Simulation summary

r2SCAN on r2SCAN+rVV10 geometries run on hydroxylated monoclinic HfO2(001), with 7.6 bridging OH per nm², N atom (in C4H13HfN2O; bonded to 2 C and Hf; one of 2 alike) of the adsorbed product of the step O-Hf(NMe2)3* + H2O → O-Hf(NMe2)2(OH)* + HNMe2 (earlier: Hf(NMe2)4 binds at O-H and loses NMe2 as HNMe2), coverage 0.95 per nm² (remark: the product may have lower forms) finished: Bader charge on N in the ground state = -1.29 e, Bader charge on N in the core-hole state, including the charge of the hole = -1.20 e, screening electrons gained by the adsorbate with the core hole (Bader count, which overstates charge transfer) = 0.16, range (max − min) of N 1s shifts over like atoms in the initial-state approximation = 0.10 eV
r2SCAN on r2SCAN+rVV10 geometries run on bare (0001)-oriented β-Si3N4 surface, surface N atom (bonded to H and 2 Si; 0.3 Å below the adsorbate-free surface's top heavy atom) beside reacted dicobalt hexacarbonyl tert-butylacetylene (split into C12H9Co2O6 (on N and Si) and H (on N)), at a coverage of 0.67/nm² (remark: the surface is metastable, as it has a lower form; other products may be lower) finished: Bader charge on N in the ground state = -1.96 e, Bader charge on N in the core-hole state, including the charge of the hole = -1.58 e
r2SCAN on r2SCAN+rVV10 geometries run on bare (100) face of TiN, N atom (in C2H6N; bonded to 2 C, and to Ti of the surface) of the adsorbed product of the step Hf(NMe2)3* → Hf(NMe2)2* + NMe2* (earlier: Hf(NMe2)4 dissociates at its bond to NMe2), at a coverage of 0.86/nm² (remark: the program warned about the relaxation's electronic state; the product may have lower forms) finished: Bader charge on N in the ground state = -1.23 e, Bader charge on N in the core-hole state, including the charge of the hole = -1.19 e, screening electrons gained by the adsorbate with the core hole (Bader count, which overstates charge transfer) = 0.62
r2SCAN on r2SCAN+rVV10 geometries run on low-cristobalite SiO2 (101) facet terminated by single silanols at 4.9/nm², N atom (in C10H26MoN3O; bonded to C and Mo) of the adsorbed product of the step O-Mo(NtBu)2(NMe2)* + H2O → O-Mo(NtBu)(NHtBu)(NMe2)(OH)* (earlier: Mo(NtBu)2(NMe2)2 binds at O-H and loses NMe2 as HNMe2), at a coverage of 0.61/nm² (remark: the product may have lower forms) finished: Bader charge on N in the ground state = -1.05 e, Bader charge on N in the core-hole state, including the charge of the hole = -1.02 e, screening electrons gained by the adsorbate with the core hole (Bader count, which overstates charge transfer) = 0.17
r2SCAN on r2SCAN+rVV10 geometries run on bare Cu(111), N atom (bonded to C and Mo) of intact adsorbed Mo(NtBu)2(NMe2)2, coverage 0.67 per nm² finished: Bader charge on N in the ground state = -1.11 e
r2SCAN on r2SCAN+rVV10 geometries run on bare wurtzite ZnO(10-10), N atom (in C6H18N3Zr; bonded to 2 C and Zr) of the adsorbed product of the step Zr(NMe2)4 → Zr(NMe2)3* + NMe2*, coverage 0.75 per nm² (remark: the product may have lower forms) finished: Bader charge on N in the ground state = -1.30 e, Bader charge on N in the core-hole state, including the charge of the hole = -1.21 e, screening electrons gained by the adsorbate with the core hole (Bader count, which overstates charge transfer) = 0.26
r²SCAN run on BN (space group F-43m, cubic), O substituting for N adjacent to Mg substituting for B, charge 0, atom: N with 3 B at 1.50 to 1.51 Å and 1 Mg at 1.82 Å, 1.8 Å from the defect finished: ground-state Bader charge of N = -2.23 e, Bader charge difference Δq of N (defective minus pristine crystal) = -0.04 e
r²SCAN run on GaN, Li substituting for Ga adjacent to As substituting for N, net charge 0 e (remark: HSE06 may give another structure) finished: q_Bader(N) averaged over 3 atoms 2.1 Å from the defect center = -1.55 e, mean Bader charge on the 3 Ga atoms in the lower-valued of 2 groups at 3.1 Å from the defect centre = 1.40 e, net Bader charge of one gallium atom located 3.1 Å from the center of the defect, for the higher-valued of 2 kinds of site there = 1.63 e, q_Bader(Ga) averaged over 2 atoms 3.3 Å from the defect center = 1.60 e, Bader charge on a single Ga atom at 3.4 Å from the defect centre = 1.58 e, Bader charge on a single Ga atom at 3.5 Å from the defect centre = 1.58 e
r2SCAN on r2SCAN+rVV10 geometries run on adsorbate-free Mo (110) facet, N atom (in C10H24N3W; bonded to C and W, and to 2 Mo of the surface) of reacted W(NtBu)2(NMe2)2 (split into C10H24N3W (on Mo) and C2H6N (on Mo)), at a coverage of 0.65/nm² (remark: other products may be lower) finished: Bader charge on N in the ground state = -1.31 e, Bader charge on N in the core-hole state, including the charge of the hole = -1.21 e, screening electrons gained by the adsorbate with the core hole (Bader count, which overstates charge transfer) = 0.80
r²SCAN run on additional N atom in a-Ru70Ta30, in one cell, at the highest saddle of the easiest endless path, with nearby atoms Ru 1.97, Ru 2.00, Ru 2.01, Ru 2.09, Ta 2.13, Ta 2.59 Å away (remark: a learned potential made the glass) finished: Bader charge on N = -1.21 e, estimated nitrogen partial volume v_N = 6.5 Å³, largest displacement of any host atom (here Ta) = 0.32 Å
r2SCAN on r2SCAN+rVV10 geometries run on adsorbate-free Ir (111) facet, N atom (in C8H20N2Si; bonded to H, C and Si) of reacted SiH2(NHtBu)2 (split into C8H20N2Si (on Ir) and 2 × H (on Ir)), at a coverage of 0.63/nm² (remark: other products may be lower) finished: Bader charge on N in the ground state = -1.57 e, Bader charge on N in the core-hole state, including the charge of the hole = -1.39 e, screening electrons gained by the adsorbate with the core hole (Bader count, which overstates charge transfer) = 0.70
r2SCAN on r2SCAN+rVV10 geometries run on bare (10-10) face of AlN, surface N atom (bonded to N and 4 Al; 0.9 Å below the adsorbate-free surface's top heavy atom) beside reacted F2 (split into 2 × F (on Al)), at a coverage of 1.08/nm² (remark: other products may be lower) finished: Bader charge on N in the ground state = -1.86 e, Bader charge on N in the core-hole state, including the charge of the hole = -1.45 e
r2SCAN on r2SCAN+rVV10 geometries run on Si0.5Ge0.5(100)-(2×1):H with one H per dimer atom, N atom (in NH2; bonded to 2 H, and to Si of the surface) of reacted NH (turned into NH2 (with H from the slab, on Si)), at a coverage of 0.82/nm² (remark: one random arrangement of the alloy; other products may be lower) finished: Bader charge on N in the ground state = -1.63 e, Bader charge on N in the core-hole state, including the charge of the hole = -1.38 e, screening electrons gained by the adsorbate with the core hole (Bader count, which overstates charge transfer) = 0.24
r²SCAN run on m-ZrO2, Sr substituting for Zr adjacent to N substituting for O, charge +3, on the O site with 3 Zr at 2.05 to 2.16 Å, atom: N with 2 O at 1.27 to 1.29 Å, 2 Zr at 2.35 to 2.85 Å and 1 Sr at 2.72 Å, part of the defect finished: ground-state Bader charge of N = 0.53 e